{"compound": "Pb2TiBaO6", "space_group": "P4mm, #99", "method": "optPBE-vdW", "E_form [eV atom⁻¹]": -2.2}